Relaxed structures from a DFT study of a free-standing 2.2 nm thick (110) film of Os2Al3 (I4/mmm); 10 atomic layers

They can include metastable forms, forms that only their symmetry keeps from distorting, and reference structures, such as a clean host or a free molecule. Many lattices were held, and may come from another functional.

A film (30 Al and 20 Os atoms), relaxed in PBEsol:
50
Lattice="4.3928 0 0 2.1964 7.0801 0 0 0 34.8" pbc="T T F"
Al 2.196 2.796 7.374
Al 4.393 4.284 7.374
Al 2.196 0 7.561
Os 4.393 1.409 7.628
Os 2.196 5.672 7.628
Os 2.196 1.552 9.727
Al 4.393 2.801 9.697
Al 2.196 4.279 9.697
Os 4.393 5.528 9.727
Al 0 0 9.791
Al 2.196 0 11.886
Os 4.393 1.518 11.914
Al 2.196 2.78 11.915
Al 4.393 4.3 11.915
Os 2.196 5.562 11.914
Al 0 0 14.095
Os 2.196 1.509 14.104
Al 4.393 2.777 14.115
Al 2.196 4.303 14.115
Os 4.393 5.571 14.104
Al 2.196 0 16.297
Os 4.393 1.501 16.301
Al 2.196 2.772 16.304
Al 4.393 4.308 16.304
Os 2.196 5.579 16.301
Al 0 0 18.503
Os 2.196 1.501 18.499
Al 4.393 2.772 18.496
Al 2.196 4.308 18.496
Os 4.393 5.579 18.499
Al 2.196 0 20.705
Os 4.393 1.509 20.696
Al 2.196 2.777 20.685
Al 4.393 4.303 20.685
Os 2.196 5.571 20.696
Al 0 0 22.914
Os 2.196 1.518 22.886
Al 4.393 2.78 22.885
Al 2.196 4.3 22.885
Os 4.393 5.562 22.886
Al 2.196 0 25.009
Os 4.393 1.552 25.073
Al 2.196 2.801 25.103
Al 4.393 4.279 25.103
Os 2.196 5.528 25.073
Al 0 0 27.239
Os 2.196 1.409 27.172
Os 4.393 5.672 27.172
Al 4.393 2.796 27.426
Al 2.196 4.284 27.426

A film (30 Al and 20 Os atoms), relaxed in r2SCAN:
50
Lattice="4.3928 0 0 2.1964 7.0801 0 0 0 34.8" pbc="T T F"
Al 2.196 2.805 7.402
Al 4.393 4.275 7.402
Al 2.196 0 7.593
Os 4.393 1.447 7.593
Os 2.196 5.633 7.593
Os 2.196 1.552 9.729
Al 4.393 2.791 9.696
Al 2.196 4.289 9.696
Os 4.393 5.529 9.729
Al 0 0 9.757
Al 2.196 0 11.895
Os 4.393 1.526 11.907
Al 2.196 2.781 11.916
Al 4.393 4.299 11.916
Os 2.196 5.555 11.907
Al 0 0 14.09
Os 2.196 1.516 14.106
Al 4.393 2.775 14.112
Al 2.196 4.305 14.112
Os 4.393 5.564 14.106
Al 2.196 0 16.295
Os 4.393 1.508 16.302
Al 2.196 2.772 16.305
Al 4.393 4.308 16.305
Os 2.196 5.572 16.302
Al 0 0 18.505
Os 2.196 1.508 18.498
Al 4.393 2.772 18.495
Al 2.196 4.308 18.495
Os 4.393 5.572 18.498
Al 2.196 0 20.71
Os 4.393 1.516 20.694
Al 2.196 2.775 20.688
Al 4.393 4.305 20.688
Os 2.196 5.564 20.694
Al 0 0 22.905
Os 2.196 1.526 22.893
Al 4.393 2.781 22.884
Al 2.196 4.299 22.884
Os 4.393 5.555 22.893
Al 2.196 0 25.043
Os 4.393 1.552 25.071
Al 2.196 2.791 25.104
Al 4.393 4.289 25.104
Os 2.196 5.529 25.071
Al 0 0 27.207
Os 2.196 1.447 27.207
Os 4.393 5.633 27.207
Al 4.393 2.805 27.398
Al 2.196 4.275 27.398
